Crystal  Symmetry  Case  Theory  Remark  Relaxation volume for q = +1, E<sub>F</sub> at the VBM [Å³]  Charge-state +1 relaxation volume, Fermi level pinned to the conduction band edge [Å³]
o-HfO<sub>2</sub>  Pca2<sub>1</sub>  potassium interstitial (K<sub>i</sub>), most stable configuration on the diffusion path  PBEsol  a rival form or path lies close; not checked against measurements  17.4  19.2